Simulation summary

DFT (r2SCAN) run on TiCr2NbO8 in C222, at 6 GPa finished: mean atomic volume = 11.1 Å^3/atom
PET-OMAD-S (machine-learned potential) run on Ga₃Al₃Pd₄ in P2/c finished: mean atomic volume = 15.9 Å^3/atom
DFT (PBEsol) run on V3Ru2Fe2 in C2/m, spins parallel finished: mean atomic volume = 12.3 Å^3/atom
DFT (r2SCAN) run on Rb₆O₂ClBr in Cmmm finished: mean atomic volume = 32.0 Å^3/atom
hybrid DFT (HSE06) run on Ni₅Mn in P-62m (remark: doubtful) finished: mean atomic volume = 11.7 Å^3/atom
hybrid DFT (HSE06) run on Re₈V in I4/mmm finished: mean atomic volume = 14.5 Å^3/atom
DFT (PBEsol) run on MnFe8Pt in Cmmm finished: mean atomic volume = 11.6 Å^3/atom
DFT (r2SCAN) run on V11Ni in Immm finished: mean atomic volume = 12.9 Å^3/atom